First-principles data

Crystal  Space group  System  Theory  Remark  Result
noncentrosymmetric orthorhombic Pca2₁ polymorph of ZrO2  -  (111) film, -2% biaxial strain, homogeneous switching with exchange of the polar and spacer layers  r2SCAN+rVV10  this method missed its lab check; real films switch at far lower fields  intrinsic coercive field for forward switching, from the steepest slope of the energy path 8.9 MV/cm; intrinsic coercive field from the maximum slope of the switching path, backward 9.0 MV/cm
SiF3CH3* fragmentation step giving CH3* + SiF3* on a NiSi(111) slab with an Ni/Si mixed termination  -  -  r2SCAN+rVV10//rev-vdW-DF2  the same calculation in rev-vdW-DF2 missed its lab check  forward activation barrier from the adsorbed reactant 1.52 eV; transition-state energy relative to the gas-phase reactant 1.17 eV
activated complex in the gas-phase abstraction reaction of CrO2Cl2 with atomic hydrogen that yields CrO2Cl and HCl  -  on the doublet potential energy surface  ωB97X-D3(BJ)  -  r_Cr–Cl (breaking bond) 2.11 Å; Mayer bond order for the Cr-Cl bond being cleaved 0.99; interatomic distance R(H-Cl) of the incipient bond 2.01 Å; Mayer bond order (MBO) of the H–Cl bond being formed 0.15
underdense amorphous InGaZnO4 of density 5.24 g/cm³  -  Zn atom (bonded to 4 O; 3.47 Å from the defect) at interstitial H (charge -1; as H on metal; nearest metals Zn at 1.7 Å, Zn at 1.8 Å, Zn at 3.5 Å, Ga at 3.6 Å and In at 3.7 Å)  DFT-r2SCAN  such values missed their lab check; a learned potential made the glass; usually not the lowest form at this charge; includes a lasting rearrangement of the glass; the sign means little, as η is near 1  electric quadrupole interaction constant C_Q(⁶⁷Zn) 27.5 MHz; asymmetry parameter of the nuclear quadrupole interaction 0.95
O at the Σ5 symmetric tilt grain boundary on the (310) plane with [001] tilt axis in fcc Al  -  one solute per 1.01 nm² of boundary area  DFT-r2SCAN  this method missed its lab check  segregation energy from interstitial solution in bulk aluminum to the energetically most favourable site (negative if bound) -0.20 eV
substitutional Ag on the Sn site in freestanding 1T-SnS2 monolayer  -  -  DFT-HSE06  such sites, shapes and spins missed their lab check  total spin magnetisation (q = 0) 1 μB; d_NN(Ag–S), q = 0 2.43 Å; Bader partial charge on the Ag atom, cell charge 0 0.61 e; total spin magnetisation (q = -1) 0.0 μB; d_NN(Ag–S), q = -1 2.41 Å; Bader partial charge on the Ag atom, cell charge -1 0.61 e
layered hexagonal (held flat) GaN with Sc on 50% of the cation sites  -  clamped to the wurtzite phase's (0001) plane at -3% biaxial strain, one quasi-random Ga24Sc24N48 cell  r2SCAN+rVV10  not checked against measurements  lattice parameter a 3.282 Å; unit-cell dimension along the c axis 4.878 Å
amorphous In-Ga-Zn oxide (In:Ga:Zn = 5:1:6)  -  O atom (of a hydroxyl; neighbours Zn at 2.01 Å (which has 4 O), In at 2.17 Å (5 O), Zn at 2.32 Å (5 O); H at 0.990 Å; 0.99 Å from the defect) at interstitial H (charge +1; as a hydroxyl; nearest metals Zn at 2.4 Å, Zn at 2.4 Å, In at 2.5 Å, Zn at 2.8 Å and In at 2.9 Å)  r2SCAN ΔSCF  a learned potential made the glass; without the cell's charged background, about 0.2 eV higher per unit of positive charge  core-electron binding energy shift ΔCEBE of O 1s from the O mean in the defect-free film 1.19 eV
the gas-phase dissociative electron attachment e⁻ + HfMeF2 → HfF2 + CH3⁻  -  -  PBE0-D3(BJ)//ωB97X-D3(BJ)  not checked against measurements; the spin-orbit correction may lower a closed shell slightly too much  0 K thermochemical threshold energy 3.24 eV
w-Ga0.75Sc0.25N:B with B at 4.17% of cation sites  -  σ = 0, single SQS configuration, Ga34Sc12B2N48  DFT-HSE06  not checked against measurements  lattice parameter a 3.248 Å; unit-cell dimension along the c axis 5.152 Å
SiHBr2(a) → SiHBr(a) + Br(a) on the Si-terminated (10-12) face of TaSi2  -  -  rev-vdW-DF2  this method missed its lab check; no saddle was found on the path  ΔE_max of the proposed path vs. adsorbed reactant 0.03 eV
gaseous Ti(NMe2)  -  name: (dimethylamido)titanium  ωB97M-V//ωB97X-D3(BJ)  a ground state's spin is unsure  titanium 4s content of the orbital vacated by vertical electron removal 83 %; titanium 3d content of the orbital vacated by vertical electron removal 9 %; fraction of the vertically ionized orbital outside the occupied free-atom shells 7 %; r_rms (ionized orbital, vertical ionization) 2.0 Å
reaction SiHFBr(g) + e⁻ → SiHBr(g) + F⁻(g)  -  -  CCSD(T)//ωB97X-D3(BJ)  not checked against measurements  0 K thermochemical threshold energy 1.71 eV
clean Si(001)-2×1  -  band of the bend of GeH bonded to three Si (2 modes per cell) at the reacting site after the step SiH4(g) → SiH3* + H* (at neighbouring atoms of two dimers in one row (bare Ge and bare Ge)), 2.4 nm² cell  rev-vdW-DF2  not checked against measurements; the product may have lower forms  integrated IR absorption intensity per cell, polarised along the surface normal 0.1 km/mol
amorphous Al2O3 with an areal fluorine density of 7.2 atoms/nm²  -  etch step *AlF2 + *O + HF(g) + H2O(g) → *AlF2-F + *O-H + H2O(g) (HF splitting its H-F bond over AlF2 and O, with H2O as the proton's relay), starting site geometry: one Al bound to F (1.65 Å), F (1.72 Å), O (1.79 Å) and O (1.82 Å), cell area: 1.11 nm²  rev-vdW-DF2//r2SCAN+rVV10  not checked against measurements; one patch of a glass that a learned potential made; one site of one small amorphous model; the surface is metastable, as it has a lower form  ΔE_ads of the co-adsorbed reactant pair (negative if favorable) -2.10 eV
Ru(0001) (clean surface)  -  reaction Hf(MeCp)2Me(OMe) → C14H19HfO* + H* (by C-H scission; Hf(MeCp)2Me(OMe) = methoxo(methyl)bis(methylcyclopentadienyl)hafnium) at a full inhibitor layer of butylphosphonic acid (bound by BuPO3H2 → PC4H10O3* + ½ H2; 5.7 per nm²), A = 1.57 nm² per cell  rev-vdW-DF2//r2SCAN+rVV10  not checked against measurements; a surface atom is drawn up, over an unknown barrier; from a constrained structure, not a true saddle; the reference layer relaxed to a lower form  E_TS − E(separated reactants) 7.48 eV; reaction barrier from the adsorbed state 8.07 eV; change in transition-state energy on inhibition, inhibited minus uninhibited, most favourable site on each surface 9.21 eV
α-cristobalite SiO2(101) with 4.9 single silanols per nm²  -  etch step (*O)3SnF + H2O(g) → (*O)2SnF(OH)···*OH (H2O adding across the Sn-O back bond; Sn in place of the reacting Si atom), 1.63 nm² cell  HSE06-D3(BJ)//r2SCAN+rVV10  r2SCAN+rVV10 missed its lab check on barriers  activation energy E_a with respect to the adsorbed reactant state 0.69 eV; relative TS energy (separated reactants = 0) -0.18 eV; reverse activation barrier 0.38 eV
two-atom system of uncharged Cs and Ir in free space  -  lowest-energy state found, classical scattering from the repulsive branch, as a function of c.m. collision energy  scalar-relativistic MP2  not checked against measurements; less sure, as one determinant describes the pair poorly  diffusion cross-section Q⁽¹⁾ at E = 1000 eV 2.26 Å²; diffusion cross-section Q⁽¹⁾ at E = 3000 eV 1.27 Å²
asymmetric GB with boundary planes (-1 0 -5) and (1 0 2) and misorientation angle 22° in C54-structured TiSi2  -  with a the shortest axis and c the longest  DFT-r2SCAN  -  largest Voronoi-vertex distance to the nearest nucleus 2.14 Å
O-vacancy defect with 2 added H near the interface of amorphous SiO2 on amorphous InGaZnO4, model 2  -  in the amorphous InGaZnO4, 1.3 Å away from interface 2  DFT-HSE06  one site in one model; the passivant doesn't stay bonded at the defect  net spin moment, q = +1 1 μB; Hirshfeld spin moment of the In atom carrying the most spin, charge state +1 0.53 μB
gaseous SiBr(OMe)  -  name: bromo(methoxo)silicon  ωB97M-V//ωB97X-D3(BJ)  not checked against measurements  vertical ionization energy 9.53 eV; adiabatic IE 9.01 eV; vertical electron affinity EA_v 0.10 eV; EA_ad 0.49 eV; E(neutral) − E(anion) at the anion's equilibrium geometry 0.94 eV
O(ads) on Ir(111) with 1.9 C5H4Et(ads) per nm² already present  -  in-plane cell area 1.61 nm²  rev-vdW-DF2  this method missed its lab check on clean surfaces  formation energy referenced to gas-phase H2O and H2 0.42 eV
wurtzite aluminum nitride  P63mc, hexagonal  V_Al–B_Al, charge -3, atom: B with 4 N at 1.50 to 1.76 Å, part of the defect  PBEsol ΔSCF on r2SCAN geometries  such values missed their lab check, which had only other elements  B 1s core-level binding energy shift relative to substitutional B on the Al site in charge state 0 -1.74 eV
w-GaN:In with In at 33.3% of cation sites  -  (0001) film, in-plane biaxial strain 0%, a single quasi-random Ga32In16N48 configuration  DFT-PBEsol  not checked against measurements  static k value perpendicular to the c-axis at fixed strain 11.55; ε_∥(0) for E ∥ c at fixed strain 12.80
an adatom of Y on free-standing monolayer 2H-MoS2  -  -  r2SCAN+rVV10 + SOC  the same atoms are lower as another defect; such values missed their lab check  (+/0) charge transition level above the VBM 1.15 eV; (+/0) charge transition level below the CBM 0.58 eV; defect level ε(+1/0) with respect to the vacuum level -4.97 eV; (0/-) charge transition level above the VBM 1.99 eV; (0/-) charge transition level below the CBM -0.26 eV; defect level ε(0/-1) with respect to the vacuum level -4.14 eV
amorphous In-Zn oxide (In:Zn = 1:3)  -  Zn atom (neighbours O at 1.97, 1.98, 1.99 and 2.04 Å; H at 1.76 Å; nearest metal Zn at 2.77 Å; 1.76 Å from the defect) at interstitial H (charge 0; as H on metal; nearest metals Zn at 1.8 Å, Zn at 1.8 Å, Zn at 2.4 Å, Zn at 3.0 Å and Zn at 3.1 Å)  HSE06 on r2SCAN geometries  a learned potential made the glass; the structure isn't a minimum in HSE06; this form is never the stable one in HSE06  s contribution to the local spin moment in the PAW sphere -0.013 electrons; n_p↑ − n_p↓ within the atomic PAW sphere -0.005 electrons; l = 2 spin population in the atom's PAW augmentation sphere 0.071 electrons
fcc Cu(111) / 4 atomic planes of CsCl-type NiAl(110) / fcc Cu(111) junction  -  bottom-to-top order, 16:8:16 commensurate interface supercell (surface cells per layer), max. strain 3.3%, layer-to-layer twist of close-packed rows 10°, then 10°, top and bottom electrodes aligned  DFT-r2SCAN  an idealized interface  interface spacing between NiAl and the top Cu 2.17 Å; min. Al-Cu interatomic distance, NiAl/Cu (top interface) 2.37 Å; min. Ni-Cu interatomic distance, NiAl/Cu (top interface) 2.38 Å
the gas-phase reaction Mo(NMe2)4 + NH3 → Mo(NH2)(NMe2)3 + HNMe2  -  -  transition-state theory on ωB97M-V//PBE0-D3(BJ)  not checked against measurements; the barrier from the reactants' complex may be much higher  log10 of the pseudo-first-order rate constant in s⁻¹ at 100 Pa of co-reactant and 200 °C -4.1; log10 of the pseudo-first-order rate constant in s⁻¹ at 100 Pa of co-reactant and 300 °C -3.0; log10 of the pseudo-first-order rate constant in s⁻¹ at 100 Pa of co-reactant and 400 °C -2.2
amorphous-phase Si4O5N2  -  one Ar atom, lowest-energy interstitial site of one cell, centre 3.15 Å from the nearest pristine host atom, shortest contact with the host Ar···O 3.17 Å  PBE0-D3(BJ) on r2SCAN+rVV10 geometries  not checked against measurements; a learned potential made the glass  ΔE_sol (free gas → dissolved state, negative if exothermic) -0.23 eV
single Ga atom on freestanding 1H-WS2 monolayer with one S vacancy in the top S layer  -  adsorption site on approach from below  r2SCAN+rVV10  -  atoms-in-molecules (AIM) charge on Ga 0.67 e; Hirshfeld-partitioned spin magnetization on Ga 0.01 μB; total magnetization 1 μB; d_min(Ga–S) 2.63 Å; d_min(Ga–W) 3.42 Å
non-crystalline In-Ga oxide of metal composition In:Ga = 1:5  -  Ga atom (bonded to 4 O; 3.37 Å from the defect) at interstitial H (charge -1; as a hydroxyl; nearest metals Ga at 2.5 Å, Ga at 2.5 Å, Ga at 2.7 Å, Ga at 3.0 Å and Ga at 3.1 Å)  DFT-r2SCAN  not checked against measurements; a learned potential made the glass; metals trap two of the electrons, and in HSE06 such forms are almost never as stable as charge +1; includes a lasting rearrangement of the glass; without the cell's charged background, about 0.2 eV higher per unit of positive charge; with the core hole its sign may differ  initial-state Ga 1s core-level binding energy shift relative to the Ga average in the defect-free film 0.14 eV; initial-state Ga 1s core-level binding energy shift relative to the same atom in the defect-free structure 0.03 eV
adsorbate-free Ta(110) surface  -  ordered monolayer of the phosphonic acid C4H11O3P (R-PO(OH)2 → RPO3H* + ½ H2, R = butyl), grafting density 3.72 molecules/nm², 2 per simulation cell  optB88-vdW on rev-vdW-DF2 geometries  not checked against measurements  per-molecule reaction energy ΔE_r (from the uncoated surface and gaseous reactant, ΔE_r < 0 favorable) -3.49 eV